Formula & Space group & System & Method & Remark & Result \\
\hline
orthorhombic platinum monosilicide & - & (011) surface plane & the study of adsorption in HSE06+D4 (starting from r2SCAN's structures) & - & ΔE_H* (HSE06+D4) -0.93 eV; CO adsorption energy (HSE06+D4) -0.77 eV; E_ads(H) − E_ads(CO) (HSE06+D4) -0.16 eV \\
Nb3Si5As & C2 & (001) surface & the study of adsorption in HSE06+D4 (starting from r2SCAN+rVV10's structures) & - & ΔE_H* (HSE06+D4) -0.50 eV \\
Zr3In & No. 139 & (001) surface plane & the study of adsorption in HSE06+D4 (starting from r2SCAN's structures) & - & ΔE_H* (HSE06+D4) -1.31 eV \\
Zr2AlSi3 & Amm2 & (102) surface & the study of adsorption in HSE06+D4 (starting from r2SCAN's structures) & - & ΔE_H* (HSE06+D4) -1.13 eV \\
HfGe & P21/m & (310) surface & the study of adsorption in HSE06+D4 (starting from r2SCAN's structures) & - & ΔE_H* (HSE06+D4) -0.32 eV; ΔE_N* (HSE06+D4) -0.89 eV; difference in adsorption energies ΔE_ads(H) − ΔE_ads(N) from D4-corrected HSE06 0.57 eV \\
AgScZrTiTe6 & No. 149 & (0001) surface plane & the study of adsorption in HSE06+D4 (starting from r2SCAN's structures) & - & ΔE_H* (HSE06+D4) 1.02 eV; CO adsorption energy (HSE06+D4) -0.70 eV; E_ads(H) − E_ads(CO) (HSE06+D4) 1.72 eV \\
ilmenite-type magnesium metastannate & - & (01-12) surface plane & the study of adsorption in HSE06+D4 (starting from r2SCAN's structures) & - & ΔE_H* (HSE06+D4) -0.78 eV \\
LiSr2MgZnGaN4 & P21 & (101) surface, slab: large & the study of adsorption in HSE06+D4 (starting from r2SCAN's structures) & at this coverage & ΔE_H* (HSE06+D4) -0.73 eV \\